Computed values

Calculations on SrFeCoSi2 (I-4m2) (+2.25% biaxial strain in the (001) plane) with r²SCAN yield an atomic volume of 17.1 Å³ per atom.